DFT results

* In3Ga2BSb6 (P3m1): M11 (remark: doubtful) calculated E_g^dir 2.631 eV